First-principles data

Within r²SCAN+rVV10 on r²SCAN geometries, an extra W atom in amorphous SiO2 (charge +1, Fermi level at mid-gap, mean over cells' lowest sites) (remark: not checked against measurements; a learned potential made the glass) is found to have a solution energy (against bulk W) of 5.55 eV and a solution energy (against a free W atom) of -2.81 eV. Within DFT (r2SCAN), an I interstitial defect (I_i) in aluminum (space group Fm-3m) (ground-state configuration, I kicks out Al and occupies its site, 13 Al neighbours, host Al off lattice sites, μ_I from I2(g)) (remark: not checked against measurements; the small cell strains the interstitial, raising its energy) is found to have a solution energy (without zero-point energy) of 6.55 eV and a solution energy (with zero-point energy) of 6.57 eV. Within PBEsol on rescaled r²SCAN geometries, B trapped at a vacancy of N in Ta2N (space group P-31m) (the lowest of the inequivalent N sites, B next to 6 Ta, including the vacancy's formation, B taken from α-rhombohedral B, removed N referred to the pure element) (remark: not checked against measurements) is found to have a solution energy (without zero-point energy) of 1.56 eV. Within RPBE on r²SCAN geometries, Fe on Si's site in IrSi (space group Pnma) (rich limits set by the pure elements or spontaneous vacancies, ignoring other compounds) (remark: not checked against measurements) is found to have a solution energy (Ir-rich, Fe from bulk Fe) of 1.04 eV and a solution energy (Si-rich, Fe from bulk Fe) of 2.37 eV. Interstitial I in PtAl2 (space group Fm-3m) (most stable site, I takes a site of Pt and pushes that atom out, I next to 8 Al and 1 Pt, host Pt displaced off the lattice sites, I taken from HI with release of H2) was studied in r²SCAN+rVV10 on rescaled r²SCAN geometries (remark: not checked against measurements; the lowest interstitial has a host atom off its site, which may take a high barrier to reach; in the undisturbed crystal it would dissolve less, bind to vacancies much more strongly and perhaps move faster), where its solution energy (without zero-point energy) equals 2.11 eV and its solution energy (with zero-point energy from r2SCAN) equals 2.12 eV. Within PBEsol on rescaled r²SCAN geometries, a Br interstitial defect (Br_i) in tungsten (space group Pm-3n) (energetically favored site, bromine surrounded by 5 W, supplied by HBr decomposition giving off H2) (remark: not checked against measurements) is found to have a solution energy (without zero-point energy) of 8.95 eV and a solution energy (with zero-point energy from r2SCAN) of 8.98 eV. Within DFT (r2SCAN), a Zr-for-Ti substitution (ZrTi) in dititanium nitride (space group P42/mnm) (element-rich limits at μi = μi(pure element) or where a vacancy formation energy reaches zero, other compounds neglected) (remark: not checked against measurements) is found to have a solution energy (Ti-rich, Zr from bulk Zr) of 0.60 eV and a solution energy (N-rich, Zr from bulk Zr) of -1.60 eV. an Mo atom dissolved interstitially in amorphous GeSe (total charge +5, EF halfway between the band edges, sample mean over cells with the metal at each cell's lowest-energy site) was studied in DFT (r2SCAN) (remark: not checked against measurements; a learned potential made the glass), where its solution energy (against bulk Mo) equals 2.60 eV and its solution energy (against a free Mo atom) equals -3.02 eV. Within DFT (r2SCAN), Ga on Al's site in RhAl (space group Pm-3m) (rich limits set by the pure elements or spontaneous vacancies, ignoring other compounds) (remark: not checked against measurements) is found to have a solution energy (Rh-rich, Ga from bulk Ga) of -1.25 eV and a solution energy (Al-rich, Ga from bulk Ga) of 0.53 eV. A Cr-for-Al substitution (CrAl) in Mo3Al (space group Pm-3n) was studied in RPBE on r²SCAN geometries (remark: not checked against measurements), where its solution energy (against bulk Cr and bulk Al) equals 1.69 eV. Within DFT (r2SCAN), a substitutional Sc impurity (ScMo) in molybdenum (space group Im-3m) (remark: not checked against measurements) is found to have a solution energy (against bulk Sc) of -0.10 eV. an Rh atom dissolved interstitially in amorphous GeSe (q = 0, average of the lowest-energy sites of the cells) was studied in DFT (r2SCAN) (remark: not checked against measurements; a learned potential made the glass), where its solution energy (against bulk Rh) equals -0.88 eV and its solution energy (against a free Rh atom) equals -6.29 eV. Within RPBE on rescaled r²SCAN geometries, F trapped at a vacancy of N in Ti2AlN (space group P63/mmc) (F next to 6 Ti, including the vacancy's formation, F taken from HF with release of H2, removed N referred to the pure element) (remark: not checked against measurements) is found to have a solution energy (without zero-point energy) of 3.91 eV and a solution energy (with zero-point energy from r2SCAN) of 3.86 eV. Within DFT (r2SCAN), Ta on Si's site in RhSi (space group Pnma) (rich limits set by the pure elements or spontaneous vacancies, ignoring other compounds) (remark: not checked against measurements) is found to have a solution energy (Rh-rich, Ta from bulk Ta) of 0.45 eV and a solution energy (Si-rich, Ta from bulk Ta) of 2.15 eV. Au on N's site in VN (space group P-6m2) (rich limits set by the pure elements or spontaneous vacancies, ignoring other compounds) was studied in optB86b-vdW on r²SCAN geometries (remark: not checked against measurements), where its solution energy (V-rich, Au from bulk Au) equals 8.88 eV and its solution energy (N-rich, Au from bulk Au) equals 11.61 eV. An Os interstitial defect (Os_i) in molybdenum mononitride (space group Pnma) was studied in RPBE on r²SCAN geometries (remark: not checked against measurements; the perfect host can distort, which makes this less sure), where its solution energy (against bulk Os) equals 7.58 eV. Within PBEsol on rescaled r²SCAN geometries, S trapped at a vacancy of W in tungsten carbide (space group P-6m2) (W vacancy creation plus S insertion beside 2 C, chemical potentials set by S2 gas and pure tungsten) (remark: not checked against measurements) is found to have a solution energy (without zero-point energy) of 5.79 eV and a solution energy (with zero-point energy from r2SCAN) of 5.82 eV. One Kr atom in amorphous phase of Al3O3N (lowest-energy site in one cell, centered 1.05 Å from the nearest atom of the pristine glass, shortest contact Kr–Al 2.58 Å) was studied in r²SCAN+rVV10 (remark: not checked against measurements; a learned potential made the glass; bonds of the glass change), where its solution energy (from the free gas, negative if bound) equals 2.00 eV and its zero-point correction to the solution energy equals 0.02 eV. Within RPBE on r²SCAN geometries, a Sb-for-Al substitution (SbAl) in scandium trialuminide (space group Pm-3m) (element-rich limits at μi = μi(pure element) or where a vacancy formation energy reaches zero, other compounds neglected) (remark: not checked against measurements) is found to have a solution energy (Al-rich, Sb from bulk Sb) of 0.88 eV and a solution energy (Sc-rich, Sb from bulk Sb) of 0.30 eV. Interstitial Nb in ZrB2 (space group P6/mmm) was studied in DFT (r2SCAN) (remark: not checked against measurements; may not be converged with the cell's size; it pushes an atom of B off its site), where its solution energy (against bulk Nb) equals 13.27 eV. A La-for-Si substitution (LaSi) in molybdenum disilicide (space group I4/mmm) was studied in optB86b-vdW on r²SCAN geometries (remark: not checked against measurements; may not be converged with the cell's size), where its solution energy (against bulk La and bulk Si) equals 4.37 eV. Within r²SCAN+rVV10 on rescaled r²SCAN geometries, F trapped at a vacancy of Ru in RuTi (space group Pm-3m) (1 Ru and 4 Ti around the F atom, energy to form the vacancy counted, F2 gas as the F source, removed Ru placed in a pure Ru reservoir) (remark: not checked against measurements) is found to have a solution energy (without zero-point energy) of -0.06 eV and a solution energy (with zero-point energy from r2SCAN) of -0.04 eV. A Si-for-Al substitution (SiAl) in niobium trialuminide (space group I4/mmm) (most stable of the symmetry-inequivalent sites) was studied in optB86b-vdW on r²SCAN geometries (remark: not checked against measurements), where its solution energy (against bulk Si and bulk Al) equals 0.20 eV. A P interstitial defect (P_i) in ruthenium oxide (space group P42/mnm) (lowest-energy site, P coordinated by 3 O, host Ru atoms relaxed off their lattice sites, P supplied by PH3 releasing H2) was studied in RPBE on rescaled r²SCAN geometries (remark: not checked against measurements; run without spin, though r2SCAN would give the crystal moments), where its solution energy (without zero-point energy) equals 0.33 eV and its solution energy (with zero-point energy from r2SCAN) equals 0.22 eV.